Relaxed structures from a DFT study of these cases:
- a Ga dangling bond (backed by three As) with added OH near the interface of HfO2 on GaAs(110)
- a Ga dangling bond (backed by three As) near the interface of HfO2 on GaAs(110)

They can include metastable forms and reference structures, such as a clean host or a free molecule. Learned potentials proposed many of the starting structures, and made any amorphous part.

A periodic cell (As48Ga48H4Hf39O79), relaxed in r2SCAN:
218
Lattice="11.3358 0 0 0 12.0234 0 -0.0142 0.5917 27.5038" pbc="T T T"
As 7.07 0.085 0.021
Ga 8.206 2.261 0.078
As 6.882 4.353 0.26
Ga 2.692 1.656 0.443
As 1.411 3.893 0.378
As 1.032 11.915 0.397
Ga 8.674 10.309 0.475
Ga 8.503 6.123 0.621
Ga 2.614 10.047 0.611
As 1.257 7.975 0.719
As 7.315 8.268 0.663
Ga 2.628 5.954 0.771
Ga 5.858 0.116 2.215
As 9.786 2.152 2.196
As 4.296 2.037 2.31
Ga 0.007 4.023 2.404
Ga 5.64 4.135 2.37
As 4.29 10.191 2.381
Ga 11.221 0.156 2.5
As 9.956 6.07 2.547
As 4.297 6.159 2.495
Ga 5.68 8.187 2.512
As 9.885 10.162 2.585
Ga 11.238 8.146 2.697
Ga 8.492 2.125 4.309
As 7.069 0.122 4.368
As 1.406 0.161 4.434
Ga 2.897 2.11 4.38
As 1.454 4.106 4.387
As 7.035 4.093 4.405
Ga 2.849 10.189 4.413
Ga 2.84 6.142 4.482
Ga 8.458 6.087 4.486
As 7.072 8.124 4.51
Ga 8.449 10.148 4.537
As 1.446 8.161 4.556
As 9.908 2.145 6.34
Ga 5.668 0.137 6.383
As 4.246 2.127 6.433
Ga 0.015 4.132 6.386
Ga 5.654 4.131 6.44
As 4.236 10.169 6.439
Ga 0.001 0.153 6.467
As 4.25 6.142 6.489
As 9.917 6.134 6.453
Ga -0.004 8.151 6.532
Ga 5.647 8.157 6.491
As 9.927 10.16 6.496
Ga 8.496 2.154 8.359
As 7.068 4.148 8.442
As 1.438 4.156 8.378
As 7.095 12.157 8.377
Ga 2.828 2.135 8.454
Ga 2.844 6.16 8.504
Ga 8.492 6.154 8.456
As 1.426 8.154 8.516
As 7.079 8.173 8.478
Ga 2.818 10.182 8.459
Ga 8.526 10.161 8.509
As 1.392 12.175 8.497
As 9.953 2.181 10.338
Ga 0.045 4.175 10.369
Ga 5.615 4.157 10.442
As 9.913 6.152 10.449
Ga 5.66 12.172 10.361
As 4.224 2.136 10.474
As 4.248 6.189 10.522
Ga 0.032 8.126 10.535
Ga 5.634 8.217 10.463
As 9.977 10.146 10.517
As 4.184 10.199 10.482
Ga 0.007 12.192 10.555
As 7.248 12.175 12.243
Ga 8.479 2.263 12.262
As 1.51 4.16 12.329
As 7.015 4.184 12.439
Ga 8.369 6.207 12.359
As 7.011 8.225 12.464
Ga 8.556 10.119 12.508
Ga 2.721 10.2 12.513
Ga 2.904 2.125 12.59
Ga 2.954 6.138 12.648
As 1.438 8.107 12.569
As 1.356 12.228 12.648
Ga 5.639 12.092 13.973
Ga 11.308 4.491 14.145
As 10.006 2.333 14.206
As 9.664 6.245 14.399
Ga 11.167 8.199 14.42
As 4.123 10.222 14.445
Ga 5.675 4.168 14.525
Ga 5.631 8.252 14.517
As 4.322 2.071 14.592
Ga 11.127 12.231 14.65
As 4.277 6.193 14.749
As 9.786 10.2 14.684
H 8.948 2.408 15.283
O 1.142 5.047 15.422
O 6.432 11.631 15.646
H 6.586 8.474 15.73
O 7.018 4.164 15.95
O 0.407 8.028 16.31
O 0.111 0.73 16.525
Hf 8.33 5.652 16.726
Hf 4.395 11.91 16.684
Hf 1.576 6.26 16.807
O 8.672 7.932 17.198
O 9.096 3.864 17.286
Hf 10.257 9.093 17.333
O 6.528 6.346 17.426
Hf 7.287 11.673 17.398
O 3.107 1.189 17.508
O 5.879 1.235 17.463
O 2.748 10.75 17.516
O 8.546 1.364 17.622
Hf 10.413 2.365 17.648
Hf 6.947 2.903 17.601
O 2.915 4.926 17.669
O 3.22 7.507 17.663
O 9.032 10.715 17.809
O 5.116 3.807 17.897
O 5.402 10.573 17.941
O 0.262 5.546 18.045
Hf 4.64 5.977 18.005
Hf 1.311 12.206 18.091
O 1.105 2.474 18.215
Hf 3.22 3.038 18.387
Hf 3.673 9.296 18.557
O 8.722 5.989 18.729
O 0.093 10.431 18.704
Hf 7.429 7.622 18.916
O 10.625 7.962 19.049
O 10.816 0.956 19.132
O 5.289 7.861 19.234
O 7.309 11.866 19.483
O 7.203 3.248 19.635
Hf 10.552 5.958 19.621
Hf 9.36 11.698 19.638
O 10.438 3.484 19.668
O 7.715 9.347 19.822
O 2.153 9.069 19.919
O 1.936 0.688 20.032
O 2.25 3.812 20.032
O 4.946 5.32 19.954
O 4.314 2.175 20.058
O 4.109 10.452 20.296
Hf 0.179 9.144 20.391
Hf 0.747 2.445 20.455
Hf 6.236 10.52 20.537
O 7.265 6.89 20.814
Hf 8.8 3.427 20.932
Hf 5.545 3.497 20.882
O 8.971 1.281 20.991
O 0.674 6.468 21.018
O 10.165 10.607 21.111
O 9.438 5.316 21.214
Hf 3.488 0.567 21.313
Hf 5.263 6.87 21.268
Hf 2.269 5.236 21.527
O 3.297 7.127 21.452
O 5.462 12.168 21.518
O 10.025 8.048 21.695
O 5.312 8.899 21.869
Hf 3.125 9.249 21.86
O 0.19 1.325 22.116
O 0.92 3.735 22.115
O 7.246 4.407 22.085
O 4.125 4.352 22.173
O 1.132 8.97 22.286
O 7.513 10.831 22.272
O 2.889 1.92 22.612
O 5.989 2.392 22.605
Hf 8.195 6.306 22.558
Hf 9.183 9.596 22.739
O 3.167 11.129 22.781
Hf 9.691 0.947 22.887
O 9.337 3.042 22.866
Hf 0.194 7.269 23.066
O 5.896 6.547 23.168
Hf 6.299 12.269 23.312
O 1.772 5.913 23.358
O 7.743 8.296 23.35
O 10.005 6.056 23.608
Hf 0.969 2.458 23.776
O 9.993 11.17 23.81
Hf 4.239 3.139 23.86
O 3.59 8.657 23.908
Hf 5.805 8.731 23.918
O 7.905 1.172 24.011
Hf 7.568 3.219 23.953
O 10.249 8.614 24.186
O 4.764 1.117 24.356
O 5.546 10.681 24.358
O 7.821 5.345 24.464
O 10.716 1.475 24.635
O 4.016 5.125 24.724
O 1.676 12.494 24.716
O 2.494 3.24 24.876
O 0.211 4.224 24.878
Hf 3.497 11.733 24.875
O 5.905 3.583 24.985
Hf 5.835 5.744 25.154
O 0.881 7.28 25.157
Hf 2.057 5.292 25.267
Hf 9.82 5.07 25.351
O 0.938 9.878 25.366
Hf 11.264 11.661 25.398
O 5.729 7.671 25.559
Hf 2.561 8.573 25.603
O 8.802 3.373 25.773
Hf 10.722 8.552 26.087
O 3.423 10.29 26.346
O 3.106 6.808 26.414
O 9.738 6.746 26.56
O 9.963 10.394 26.594
O 3.709 1.176 26.658
H 4.664 1.346 26.71
H 6.394 8.805 26.977

A periodic cell (As48Ga48H4Hf39O79), relaxed in r2SCAN:
218
Lattice="11.3358 0 0 0 12.0234 0 -0.0142 0.5917 27.5038" pbc="T T T"
As 7.083 0.141 0.01
Ga 8.246 2.301 0.103
As 1.246 0.098 0.287
As 6.924 4.397 0.278
Ga 2.786 2.051 0.412
As 1.323 4.061 0.421
Ga 8.707 10.374 0.462
Ga 8.516 6.191 0.627
As 7.334 8.336 0.641
Ga 2.667 10.152 0.572
As 1.284 8.092 0.717
Ga 2.63 6.049 0.802
Ga 5.868 0.188 2.201
As 9.828 2.193 2.196
Ga 0.025 0.245 2.396
As 4.322 2.134 2.354
Ga 5.682 4.2 2.393
As 4.318 10.256 2.368
Ga 11.316 4.101 2.462
As 4.328 6.222 2.498
Ga 5.707 8.255 2.498
As 9.965 10.268 2.543
As 9.961 6.157 2.559
Ga 11.26 8.219 2.697
Ga 8.525 2.172 4.303
As 1.442 0.223 4.415
As 7.09 0.185 4.351
Ga 2.925 2.172 4.402
As 1.477 4.168 4.402
As 7.084 4.158 4.412
Ga 2.879 10.251 4.401
Ga 2.869 6.203 4.484
Ga 8.481 6.165 4.5
As 7.114 8.208 4.49
Ga 8.506 10.234 4.497
As 1.476 8.223 4.55
As 9.937 2.194 6.335
Ga 0.03 0.203 6.446
Ga 5.695 0.186 6.37
As 4.279 2.18 6.442
Ga 0.039 4.185 6.394
Ga 5.69 4.181 6.439
As 4.263 10.22 6.426
As 4.289 6.196 6.481
As 9.946 6.189 6.459
Ga 0.025 8.204 6.526
Ga 5.684 8.217 6.474
As 9.955 10.212 6.478
Ga 8.523 2.193 8.353
As 1.467 4.198 8.379
As 7.097 4.188 8.444
Ga 2.843 10.221 8.444
As 7.123 12.196 8.36
As 1.418 0.191 8.481
Ga 2.854 2.175 8.452
Ga 2.877 6.201 8.495
Ga 8.518 6.195 8.458
As 1.454 8.193 8.508
As 7.105 8.213 8.468
Ga 8.552 10.199 8.493
As 9.981 2.212 10.332
Ga 5.683 12.199 10.338
Ga 0.07 4.207 10.365
Ga 5.639 4.185 10.44
As 4.247 2.163 10.468
As 4.271 6.216 10.518
As 9.938 6.181 10.45
Ga 0.06 8.151 10.529
Ga 5.658 8.243 10.455
As 4.209 10.226 10.464
As 10.003 10.169 10.503
Ga 0.028 12.217 10.538
As 7.283 12.193 12.203
Ga 8.501 2.286 12.252
As 1.527 4.179 12.329
As 7.033 4.199 12.44
Ga 8.391 6.218 12.36
As 7.033 8.237 12.457
Ga 8.577 10.131 12.494
Ga 2.746 10.217 12.493
Ga 2.912 2.139 12.572
Ga 2.98 6.15 12.649
As 1.464 8.121 12.565
As 1.371 12.238 12.633
Ga 5.675 12.115 13.925
As 10.02 2.339 14.204
Ga -0.007 4.498 14.151
As 9.675 6.242 14.409
Ga 11.185 8.196 14.414
As 4.164 10.237 14.408
Ga 5.696 4.167 14.535
Ga 5.651 8.25 14.51
As 4.341 2.072 14.557
Ga 11.133 12.232 14.629
As 9.802 10.196 14.672
As 4.298 6.189 14.75
H 8.967 2.398 15.291
O 1.168 5.053 15.428
O 6.498 11.711 15.583
H 6.603 8.476 15.727
O 7.021 4.131 15.962
O 0.411 8.022 16.309
O 0.095 0.735 16.511
Hf 4.372 11.954 16.611
Hf 8.329 5.623 16.736
Hf 1.569 6.257 16.828
O 8.665 7.902 17.204
O 9.06 3.829 17.31
Hf 10.245 9.073 17.32
O 6.529 6.303 17.439
Hf 7.236 11.628 17.372
O 3.095 1.215 17.476
O 5.859 1.214 17.469
O 2.738 10.776 17.472
Hf 10.397 2.352 17.639
Hf 6.92 2.887 17.648
O 3.244 7.499 17.626
O 8.543 1.322 17.708
O 2.886 4.93 17.728
O 5.09 3.806 17.845
O 5.381 10.525 17.751
O 8.977 10.664 17.799
O 0.229 5.543 18.043
Hf 4.636 5.949 18.034
Hf 1.308 12.217 18.063
O 1.089 2.49 18.2
Hf 3.23 3.035 18.406
Hf 3.712 9.312 18.458
O 8.728 5.967 18.741
O 0.068 10.446 18.663
Hf 7.43 7.579 18.924
O 10.647 7.955 19.041
O 10.826 0.956 19.128
O 5.283 7.76 19.233
O 7.251 11.803 19.478
Hf 10.563 5.951 19.65
Hf 9.332 11.717 19.576
O 7.12 3.247 19.683
O 10.412 3.48 19.659
O 2.157 9.087 19.843
O 7.696 9.283 19.883
O 1.952 0.708 19.993
O 4.866 5.228 20.02
O 4.353 2.17 20.078
O 2.26 3.756 20.064
O 4.225 10.35 20.197
Hf 0.712 2.437 20.422
Hf 0.17 9.181 20.358
Hf 6.282 10.495 20.637
O 7.252 6.817 20.818
Hf 8.765 3.403 20.909
O 8.929 1.264 20.95
O 0.685 6.386 21.047
Hf 5.499 3.465 21.088
O 10.134 10.629 21.072
O 9.406 5.291 21.221
Hf 3.484 0.642 21.286
Hf 5.265 6.819 21.254
O 3.292 7.085 21.459
Hf 2.317 5.16 21.577
O 5.416 12.106 21.623
O 10.058 8.054 21.656
Hf 3.131 9.178 21.717
O 5.296 8.839 21.881
O 0.176 1.287 22.062
O 0.88 3.721 22.1
O 7.225 4.329 22.136
O 1.144 8.939 22.218
O 4.087 4.265 22.336
O 7.553 10.864 22.323
O 3.049 11.065 22.547
Hf 8.186 6.264 22.573
O 2.896 1.877 22.665
Hf 9.206 9.581 22.719
Hf 9.678 0.888 22.832
O 5.929 2.304 22.788
O 9.341 2.987 22.83
Hf 0.216 7.256 23.039
O 5.872 6.503 23.177
O 7.754 8.269 23.322
O 1.798 5.917 23.38
Hf 6.287 12.253 23.404
O 9.996 6.084 23.602
Hf 0.924 2.455 23.716
O 10.055 11.144 23.778
Hf 5.819 8.643 23.911
O 3.534 8.868 23.947
O 7.943 1.125 24.045
Hf 7.627 3.169 24.003
Hf 4.213 2.954 24.215
O 10.262 8.614 24.165
O 5.582 10.58 24.314
O 4.621 0.873 24.498
O 7.833 5.335 24.47
Hf 3.412 11.334 24.544
O 10.719 1.456 24.592
O 1.743 12.433 24.682
O 2.338 3.278 24.839
O 0.149 4.273 24.883
O 4.009 5.032 24.88
O 5.993 3.564 25.045
Hf 5.829 5.684 25.185
O 0.884 7.292 25.163
Hf 2.016 5.29 25.286
O 0.97 9.887 25.325
Hf 9.798 5.127 25.374
Hf 11.316 11.689 25.374
O 5.693 7.623 25.567
Hf 2.555 8.548 25.668
O 8.837 3.381 25.789
Hf 10.737 8.598 26.065
O 3.431 10.308 26.328
O 3.106 6.798 26.438
O 4.032 2.56 26.489
O 9.742 6.821 26.569
O 10.009 10.45 26.585
H 4.879 2.231 26.821
H 6.419 8.883 26.949

A periodic cell (As48Ga48H4Hf39O79), relaxed in HSE06:
218
Lattice="11.3358 0 0 0 12.0234 0 -0.0142 0.5917 27.5038" pbc="T T T"
As 7.077 0.135 0.021
Ga 8.241 2.295 0.107
As 1.241 0.09 0.293
As 6.922 4.392 0.283
Ga 2.786 2.04 0.414
As 1.326 4.05 0.432
Ga 8.701 10.364 0.459
Ga 8.518 6.183 0.636
As 7.328 8.323 0.646
Ga 2.662 10.145 0.574
As 1.28 8.083 0.726
Ga 2.63 6.039 0.805
Ga 5.865 0.181 2.209
As 9.821 2.186 2.197
Ga 0.017 0.238 2.4
As 4.318 2.124 2.359
Ga 5.677 4.192 2.397
As 4.312 10.25 2.374
Ga 11.314 4.092 2.468
As 4.325 6.216 2.504
Ga 5.702 8.249 2.504
As 9.956 10.261 2.545
As 9.962 6.148 2.568
Ga 11.253 8.214 2.708
Ga 8.521 2.166 4.306
As 1.435 0.217 4.419
As 7.085 0.179 4.357
Ga 2.921 2.164 4.407
As 1.474 4.16 4.407
As 7.079 4.151 4.417
Ga 2.875 10.247 4.405
Ga 2.864 6.195 4.488
Ga 8.476 6.158 4.505
As 7.11 8.202 4.495
Ga 8.501 10.228 4.503
As 1.474 8.217 4.556
As 9.932 2.188 6.339
Ga 5.691 0.18 6.376
As 4.274 2.173 6.448
Ga 0.035 4.179 6.399
Ga 5.685 4.175 6.444
As 4.258 10.214 6.431
Ga 0.026 0.197 6.452
As 4.284 6.19 6.486
As 9.941 6.183 6.464
Ga 0.021 8.198 6.532
Ga 5.678 8.212 6.478
As 9.951 10.207 6.483
Ga 8.518 2.188 8.357
As 1.464 4.193 8.383
Ga 2.838 10.217 8.449
As 7.119 12.191 8.365
As 1.411 0.186 8.488
Ga 2.849 2.169 8.458
As 7.092 4.183 8.45
Ga 2.873 6.197 8.499
Ga 8.513 6.19 8.462
As 1.45 8.188 8.513
As 7.101 8.209 8.472
Ga 8.549 10.194 8.5
As 9.979 2.209 10.335
Ga 5.678 12.194 10.343
Ga 0.067 4.204 10.37
Ga 5.632 4.181 10.445
As 4.241 2.158 10.475
As 4.267 6.213 10.522
As 9.933 6.176 10.454
Ga 0.057 8.146 10.534
Ga 5.653 8.241 10.457
As 4.203 10.223 10.471
As 10 10.164 10.507
Ga 0.024 12.213 10.546
As 7.288 12.187 12.201
Ga 8.495 2.286 12.253
As 1.526 4.176 12.332
As 7.024 4.197 12.448
Ga 8.385 6.215 12.362
As 7.027 8.233 12.46
Ga 8.576 10.123 12.499
Ga 2.739 10.214 12.499
Ga 2.907 2.133 12.578
As 1.459 8.116 12.57
As 1.364 12.235 12.643
Ga 2.977 6.147 12.651
Ga 5.682 12.106 13.926
As 10.017 2.345 14.202
Ga -0.004 4.502 14.156
As 9.672 6.242 14.409
Ga 11.184 8.195 14.422
As 4.165 10.238 14.409
Ga 5.69 4.162 14.546
Ga 5.644 8.246 14.513
As 4.345 2.06 14.553
Ga 11.127 12.239 14.637
As 9.803 10.197 14.674
As 4.29 6.185 14.754
H 8.971 2.411 15.296
O 1.155 5.053 15.443
O 6.477 11.71 15.598
H 6.605 8.463 15.73
O 7.008 4.127 15.977
O 0.403 8.024 16.314
O 0.088 0.746 16.515
Hf 4.365 11.96 16.615
Hf 8.319 5.617 16.74
Hf 1.569 6.26 16.834
O 8.657 7.894 17.209
O 9.044 3.819 17.317
Hf 10.232 9.068 17.327
Hf 7.222 11.62 17.383
O 3.085 1.224 17.475
O 5.855 1.208 17.479
O 6.525 6.297 17.45
O 2.734 10.787 17.48
Hf 10.387 2.348 17.648
O 3.24 7.497 17.634
O 8.537 1.315 17.723
Hf 6.911 2.881 17.662
O 2.886 4.93 17.728
O 5.366 10.527 17.754
O 8.963 10.656 17.803
O 5.084 3.803 17.864
Hf 4.631 5.944 18.041
O 0.237 5.561 18.061
Hf 1.304 12.229 18.068
O 1.081 2.487 18.21
Hf 3.219 3.038 18.415
Hf 3.7 9.316 18.461
O 8.726 5.962 18.739
O 0.048 10.451 18.668
Hf 7.423 7.567 18.927
O 10.826 0.959 19.131
O 10.636 7.96 19.052
O 5.275 7.745 19.236
O 7.252 11.79 19.484
Hf 9.329 11.721 19.573
O 7.112 3.238 19.695
O 10.403 3.478 19.664
Hf 10.556 5.954 19.657
O 2.146 9.099 19.849
O 7.666 9.271 19.88
O 1.951 0.717 19.996
O 4.858 5.226 20.031
O 4.34 2.174 20.09
O 2.247 3.762 20.067
O 4.225 10.331 20.199
Hf 0.705 2.439 20.424
Hf 0.159 9.188 20.364
Hf 6.275 10.489 20.645
O 7.241 6.809 20.822
Hf 8.757 3.401 20.915
O 8.932 1.262 20.956
Hf 5.489 3.467 21.095
O 0.674 6.373 21.06
O 10.116 10.626 21.073
O 9.391 5.29 21.223
Hf 3.477 0.647 21.295
Hf 5.257 6.823 21.251
O 3.286 7.083 21.463
Hf 2.31 5.154 21.591
O 5.407 12.104 21.622
O 10.06 8.063 21.661
Hf 3.119 9.175 21.721
O 5.282 8.835 21.89
O 0.169 1.291 22.064
O 0.886 3.711 22.109
O 7.216 4.32 22.139
O 1.137 8.934 22.217
O 4.08 4.26 22.343
O 7.535 10.852 22.33
O 3.043 11.065 22.541
Hf 8.17 6.257 22.579
O 2.888 1.873 22.679
Hf 9.199 9.581 22.725
Hf 9.675 0.894 22.84
O 5.919 2.302 22.798
O 9.324 2.983 22.834
Hf 0.203 7.253 23.04
O 5.868 6.506 23.178
O 7.747 8.266 23.323
O 1.79 5.921 23.386
Hf 6.278 12.251 23.403
O 9.979 6.089 23.608
Hf 0.935 2.438 23.716
O 10.042 11.146 23.779
Hf 5.815 8.641 23.912
O 7.933 1.123 24.041
Hf 7.616 3.165 24.009
O 3.522 8.892 23.961
Hf 4.206 2.948 24.225
O 10.254 8.613 24.168
O 5.576 10.579 24.315
O 4.615 0.863 24.492
O 7.823 5.326 24.47
Hf 3.414 11.316 24.542
O 10.724 1.449 24.59
O 1.737 12.41 24.684
O 2.332 3.277 24.845
O 0.144 4.282 24.896
O 4.001 5.024 24.887
O 5.984 3.566 25.047
Hf 5.818 5.68 25.184
O 0.874 7.293 25.166
Hf 2.005 5.285 25.288
O 0.954 9.876 25.341
Hf 9.789 5.126 25.374
Hf 11.31 11.681 25.377
O 5.691 7.62 25.562
Hf 2.539 8.545 25.679
O 8.829 3.383 25.795
Hf 10.728 8.59 26.067
O 3.417 10.303 26.331
O 3.092 6.794 26.439
O 4.029 2.539 26.494
O 9.733 6.813 26.575
O 10 10.444 26.586
H 4.869 2.198 26.821
H 6.42 8.842 26.951
